Formula, Symmetry, System, Functional, Remark, Result
(101)-oriented alpha-cristobalite SiO2 with 4.9 Q3 Si-OH surface sites per nm², -, "band of the C-C stretch of CH3 bonded to C (the lower in wavenumber of 2 such; 2 modes per cell) at the reacting site after the step O-SiMe3* + [AlMe2(OiPr)]2 → O-Al2Me3(OiPr)2* + SiMe4 (earlier: SiMe3(NMe2) binds at O-H and loses NMe2 as HNMe2), supercell cross-section 1.6 nm²", DFT (PBEsol), the product may have lower forms, average length of the stretching bonds 1.514 Å
aluminum nitride, -, "Ge_Al–N_i complex, charge -1, spin 1/2, about Cs symmetry, nucleus: Al with 4 N at 1.87 to 1.89 Å, 4.94 Å from the atom with the most spin, mean of 2 alike", HSE06 hybrid DFT, this charge is never the stable one; the isotropic part lacks core polarization, ²⁷Al isotropic hyperfine coupling constant 15.0 MHz; axial part b of the aluminum-27 hyperfine interaction (A∥ = A_iso + 2b) 0.80 MHz
the reaction Rh(CH2CHCHCH2)(Cp)* + O* → Rh(CH2CHCHCH2)* + cyclo[CH(O)CHCHCHCH]* on Rh(111) precovered with 10.2 O per nm², -, 1.57 nm² cell, rev-vdW-DF2, "the barrier may be too high, as the path starts above the reactants' lowest state; the barrier may be too low, as DFT didn't follow the whole path; DFT didn't follow the whole path", "d(Rh–C) at the transition state for the bond being cleaved 2.36 Å; r(C···O) of the newly forming bond in the transition structure 1.92 Å; absolute value of the transition-state imaginary frequency, frozen slab 385 cm^-1; net atomic Bader charges summed over the adsorbate in the transition state -0.04 e; zero-point energy contribution to the forward activation barrier -0.06 eV"
tungsten carbide, P-6m2, "freestanding 0.71 nm thick membrane with (0001) surface orientation, made, 5 atomic layers, W-terminated on both sides, ordered F adlayer of 6.8 atoms/nm² on the top surface, T = 300 K, transport along [11-20]", RPBE on rescaled r2SCAN geometries, not checked against measurements, "ballistic-limit G/W 5.25 G₀/nm; Sharvin conductance per unit area 0.570 ×10¹⁵ S/m²; ballistic conductance per unit area relative to bulk 2.07; relative conductivity σ/σ_bulk (constant-τ approximation, same τ for both) 1.44; ballistic conductance relative to the clean film along the same crystal direction 1.01"
rutile tin dioxide, -, "N_O–N_O complex, charge +2, C1 symmetry, atom: the other of the defect's two N, with 1 N and 2 Sn as neighbours", r2SCAN meta-GGA, -, Einstein frequency along the stiffest axis (all other atoms fixed) 944 cm^-1; Einstein wavenumber along the intermediate principal axis (all other atoms fixed) 527 cm^-1; lowest principal Einstein frequency of the atom with the rest of the lattice held fixed 377 cm^-1
β-gallium oxide, C2/m, "In_Ga–Zn_Ga complex, charge 0, spin 1/2, on the Ga site with 4 O at a mean 1.84 Å and the Ga site with 6 O at a mean 2.00 Å, about Cs symmetry, nucleus: Zn with 4 O at 1.88 to 2.02 Å, part of the defect, 2.02 Å from the atom with the most spin", r2SCAN on HSE06 geometries, -, ⁶⁷Zn electric quadrupole coupling e²qQ/h 26.7 MHz; spin-up minus spin-down electron count in the atom's Voronoi cell 0.042 electrons
CH3CH(CH3)OH adsorbate on Mo(110) precovered with acetylacetonate (acac) at an areal density of 2.3 nm⁻², -, "1.75 nm² cell, acac: acetylacetonate", optB88-vdW//rev-vdW-DF2, the same calculation in rev-vdW-DF2 missed its lab check on clean surfaces; the layer has a lower arrangement that the search missed; the clean surface's cell may differ in width, change in adsorption energy relative to the clean surface (positive = weaker binding) 0.42 eV
single He atom inserted into amorphous Ti42Si8N50, -, "one simulation cell, top saddle of the lowest-energy percolating diffusion path, with Ti at 1.96 Å, N at 2.17 Å and N at 2.25 Å, ZPE neglected", PBEsol on rescaled r2SCAN geometries, "not checked against measurements; a cell of the glass isn't fully settled; the settled glass's own saddles weren't calculated, which makes the barrier unsure; for H in metallic glasses such barriers are mostly above the measured ones; a learned potential made the glass", "activation energy for helium permeation per atom, relative to the gas 1.70 eV"
vanadium trialuminide, I4/mmm, "D0₂₂, shear (001)/[110], all other stress components relaxed", r2SCAN meta-GGA, -, shear modulus G at small strain 116 GPa
β-Si3N4(0001) with 6.0 NH2 and 6.0 NH per nm², -, "Cl atom (in Cl2H3N2Si; bonded to Si; one of 2 alike) of the adsorbed product of the step N-SiCl3* + N2H4 → N-SiCl2(NHNH2)* + HCl (earlier: SiCl4 binds at N-H and loses Cl as HCl), coverage 0.67 per nm²", PBEsol ΔSCF on r2SCAN+rVV10 geometries, "its lab check passed, but had no case like this; the product may have lower forms", "Cl 2p3/2 BE (vs. E_vac of the adsorbate-free surface, one-point calibration to experiment) 204.17 eV"
rhodium aluminide, Pm-3m, point defect Sn_Al, RPBE on r2SCAN geometries, not checked against measurements, dissolution energy of Sn with elemental bulk Sn and Al as reference states 2.24 eV
bixbyite indium oxide, Ia-3, "point defect Os_In, at the In site with 6 O neighbors (average distance 2.18 Å), spin moment 2 μB in the +3 charge state and 3 μB in the +2 charge state, with the +3 charge state in a metastable structure", r2SCAN meta-GGA, one charge would lose its carrier to a band; from an extrapolated curve; such values missed their lab check, "E(q = +3, R_eq of q = +2) − E(q = +3, R_eq of q = +3) 0.58 eV; mean number of phonons emitted (Huang–Rhys factor) on relaxing in charge state +3 from the charge +2 geometry 13"
4H-silicon carbide, P6_3mc, "Mg_Si–Si_C complex, quasi-cubic (k) C and Si sites, total magnetic moment 2 μ_B for q = +2 and 1 μ_B for q = +1, metastable configuration for q = +1", DD-r2SCAN, one charge is never the lowest (negative U); it has rearranged away from the named sites; such values missed their lab check, "E(q = +2, R_eq of q = +1) − E(q = +2, R_eq of q = +2) 0.38 eV; mean number of phonons emitted (Huang–Rhys factor) on relaxing in charge state +2 from the charge +1 geometry 6.9; effective harmonic phonon energy of the q = +2 potential energy curve in the +2/+1 configuration coordinate diagram 48 meV; E(q = +1, R_eq of q = +2) − E(q = +1, R_eq of q = +1) 0.36 eV; mean number of phonons emitted (Huang–Rhys factor) on relaxing in charge state +1 from the charge +2 geometry 6.5; effective harmonic phonon energy of the q = +1 potential energy curve in the +2/+1 configuration coordinate diagram 47 meV"
interstitial oxygen beneath the stepped Ir(211) surface, -, "O coverage 15.1 atoms/nm² (11 per cell), most weakly bound atom at its most stable site 2.15–4.3 Å below the surface, the rest staying adsorbed", rev-vdW-DF2, -, frozen-host frequency of the lowest-lying of the three vibrational modes of the oxygen atom 575 cm^-1; second lowest of the three O normal-mode frequencies in a rigid host 603 cm^-1; frequency ν of the stiffest of the three localized O modes with the host held fixed 622 cm^-1
I in place of one Ru atom 2.3 Å below the Ru(10-11) surface, -, -, r2SCAN+rVV10 on rescaled rev-vdW-DF2 geometries, the same calculation in rev-vdW-DF2 missed its lab check on pure metals, "substitution energy of I for Ru (I referenced to gas-phase HI minus ½ H2, Ru to solid Ru) 4.08 eV; segregation energy relative to the equivalent site 4.4 Å below the surface (negative if this site is favored) 0.28 eV"
Ge(100)-(2×1) with H-Ge-Ge-H surface dimers, -, "reaction Ge-H* + SiCl4 → Ge-Cl* + SiHCl3 (ligand's swap with surface hydrogen), periodic surface cell, 1.28 nm²", r2SCAN+rVV10, -, Ge-Cl bond length of the newly formed bond in the product 2.19 Å
polar orthorhombic (Pca21) Hf0.5Zr0.5O2 with Er on 6.25% of the cation sites and compensating vacancies on 1.56% of the O sites, -, "(111) film at +2% biaxial strain, one quasi-random Hf15Zr15Er2O63 cell, uniform polarization reversal with oxygen crossing the cation planes, through Pbcm", r2SCAN meta-GGA, not checked against measurements, "polarization reversal barrier 170.9 meV per formula unit; total energy change on polarization reversal with the dopant configuration frozen -2.9 meV per formula unit; ½ΔP on switching, c-axis component 71.4 μC cm⁻²"
"initially bare Al(100), then modified (added F: 25.1 per nm²)", -, "recoil ejection of F from the surface, kick along the outward normal to the F atom, which has 2 F-Al bonds to the surface and is outermost, 1.27 nm² cell at 0 K, one trajectory after a recoil of 9.64 eV", r2SCAN molecular dynamics, the fragment may still share charge with the slab where its flight was stopped, kinetic energy of F along the surface normal at t = 5.58 fs 8.21 eV; kinetic energy of F along the surface normal at t = 11.89 fs 5.98 eV; kinetic energy of F along the surface normal at t = 18.01 fs 4.46 eV; kinetic energy of F along the surface normal at t = 26.65 fs 3.15 eV; kinetic energy of F along the surface normal at t = 36.89 fs 2.34 eV
gas-phase dissociative electron attachment e⁻ + TaCl3(OiPr)2 → TaCl2(OiPr)2 + Cl⁻, -, -, ωB97M-V//ωB97X-D3(BJ), not checked against measurements, thermodynamic threshold (T = 0 K) 0.57 eV
hydroxyl-covered (0001) face of alpha-Al2O3 bearing 15.3 bridged OH groups per square nanometre, -, "C atom (in C4H10Ga; bonded to 3 H and C; one of 2 alike) of the adsorbed product of the step O-H* + GaEt3 → O-GaEt2* + C2H6, surface concentration Γ = 0.73 nm⁻²", r2SCAN on r2SCAN+rVV10 geometries, the product may have lower forms, ground-state q_Bader(C) 0.02 e; max–min spread in initial-state C 1s chemical shifts among like atoms 0.26 eV
monoclinic hafnium oxide, P2_1/c, "W_Hf–H_i complex, charge -1, spin 1, about C1 symmetry, nucleus: O with 3 Hf at 2.07 to 2.16 Å and 1 W at 2.67 Å, 2.67 Å from the atom with the most spin", HSE06 hybrid DFT, -, ¹⁷O isotropic hyperfine coupling constant -20.2 MHz; anisotropic ¹⁷O hyperfine coupling constant b (A∥ = a + 2b) -3.09 MHz; nuclear quadrupole coupling constant of ¹⁷O 0.60 MHz; asymmetry of the EFG tensor 0.37; spin-up minus spin-down electron count in the atom's Voronoi cell 0.060 electrons; atomic s spin population ρ_s (PAW sphere) 0.005 electrons
niobium disilicide, P6_222, "vacancy-mediated Co diffusion, substitutional on the Si site, paired with a Si vacancy, chemical potentials limited by the elemental phases or spontaneous vacancy formation, competing compounds neglected", r2SCAN meta-GGA, this method missed its lab check; diffusion in real samples may be far faster, Q with thermal equilibrium vacancies (Nb-rich limit) 2.20 eV; Q with thermal equilibrium vacancies (Si-rich limit) 3.00 eV
"GaN(10-10), with one NH2 on each top Ga and one H on each top N", -, "etch step *NH + HI(g) → I (held as an anion, near the surface but with no covalent bond to it) + *NH-H (HI splitting its H-I bond), 0.99 nm² cell", RPBE//r2SCAN+rVV10, not checked against measurements; other bonds change too, energy of reaction (infinitely separated reactants to product) -1.12 eV
non-crystalline In–Ga–Zn oxide with [In]:[Ga]:[Zn] = 3:2:1, -, "O atom (bonded to 2 In and 2 Ga; 2.76 Å from the defect) at an O vacancy holding two H (charge 0; as two H on metals; the missing O was bonded to 2 In and 2 Ga; nearest metals Ga at 1.6 Å, Ga at 1.9 Å, In at 2.9 Å, In at 3.4 Å and In at 3.5 Å)", r2SCAN meta-GGA, not checked against measurements; a learned potential made the glass; includes a lasting rearrangement of the glass; with the core hole its sign may differ, initial-state O 1s binding energy relative to the average for oxygen in the defect-free film 0.57 eV; initial-state O 1s core-level shift (CLS) from the same atom's binding energy in the pristine structure 0.22 eV
CH3CH(CH3)C(CH3)CH3* → CH3C(CH3)C(CH3)CH3* + H* on Al/Ru-terminated RuAl(110), -, -, RPBE//rev-vdW-DF2, not checked against measurements, reaction energy with each species adsorbed separately -0.51 eV
Mo(110)/w-Al0.67Sc0.33N(0001)/Mo(110) capacitor in short circuit, -, "8 cation planes thick, ordered alloy with zigzag chains of the rarer cation, bcc Mo strained to fit the film, abrupt single-domain model, with 1/3 N added for each outermost cation at its top interface, polarized toward the top interface, at the interface that the polarization points away from", r2SCAN+rVV10, not checked against measurements, "film–electrode spacing, measured from the outermost cations to the first electrode plane 2.55 Å; vertical buckling in the electrode's terminating layer at the interface 0.27 Å; Bader charge per unit area of the electrode half nearer the interface 3.42 e/nm²; Bader atomic charge averaged over the film's outermost N atoms -2.01 e; maximum height of the film's N atoms above its outermost cation plane 0.86 Å"
C-type yttrium oxide, -, "point defect Ge_Y, on Y bonded to 6 O at 2.28 Å on average, magnetization 1 μB per cell at charge -2 and 0 μB per cell at charge -3", HSE06 hybrid DFT, the host also self-traps holes; such values missed their lab check, emission linewidth at 0 K for hole capture by the -3 charge state 0.49 eV
gas-phase dissociative ionization e⁻ + VPhCl3 → VCl3 + Ph⁺ + 2 e⁻, -, -, r2SCAN-D4//ωB97X-D3(BJ), not checked against measurements, thermodynamic threshold (T = 0 K) 10.61 eV
"silicon (100) surface (2×1) whose dimers each carry one hydrogen atom and one OH group, with all the groups on the same side of the row", -, "O atom (in a molecule with no bond to the surface; bonded to C and Si; accepting 2 H bonds from O) of intact adsorbed SiMe3(OMe), surface concentration Γ = 0.85 nm⁻²", r2SCAN+rVV10, "the surface is metastable, as it has a lower form", length of the O–C bond 1.43 Å; length of the O–Si bond 1.69 Å; shortest H···acceptor distance among hydrogen bonds accepted from O 1.79 Å; vertical offset Δz from the highest non-H atom of the pre-adsorption surface 1.8 Å
a-In-Zn-O (cation ratio In:Zn = 5:1), -, "In atom (with a share of the trapped electrons; neighbours O at 2.16, 2.26, 2.26 and 2.37 Å; H at 2.21 Å; nearest metal In at 2.77 Å; 1.86 Å from the defect) at an O vacancy holding one H (charge -1; as H on metal; the missing O was bonded to 4 In; nearest metals In at 1.9 Å, In at 2.0 Å, In at 2.3 Å, In at 2.9 Å and Zn at 3.7 Å)", r2SCAN meta-GGA, "such values missed their lab check, which had only other elements; a learned potential made the glass; it may ionize in a larger cell; metals trap two of the electrons, and in HSE06 such forms are almost never as stable as charge +1", ¹¹⁵In quadrupolar coupling constant C_Q -292 MHz; asymmetry η_Q of the quadrupole coupling tensor 0.30
a-In-Ga-O (cation ratio In:Ga = 1:2), -, "In atom (bonded to 5 O; 3.85 Å from the defect) at interstitial H (charge -1; as a hydroxyl; nearest metals Ga at 2.5 Å, Ga at 2.6 Å, In at 2.7 Å, In at 3.2 Å and Ga at 3.2 Å)", HSE06 on r2SCAN geometries, "such values missed their lab check, which had only other elements; a learned potential made the glass; metals trap two of the electrons, and in HSE06 such forms are almost never as stable as charge +1; the sign means little, as η is near 1", ¹¹⁵In quadrupolar coupling constant C_Q -109 MHz
a-Ga-Zn-O (cation ratio Ga:Zn = 2:1), -, "O atom (bonded to 3 Ga and 1 Zn; to 2 Ga and 2 Zn without the defect; 2.16 Å from the defect) at an O vacancy (charge +2; the missing O was bonded to 2 Ga and 1 Zn; nearest metals Ga at 2.1 Å, Zn at 2.1 Å, Ga at 2.5 Å, Zn at 2.8 Å and Ga at 3.1 Å)", HSE06 on r2SCAN geometries, such values missed their lab check; a learned potential made the glass; includes a lasting rearrangement of the glass, ¹⁷O quadrupole coupling C_Q (eQV_zz/h) 2.53 MHz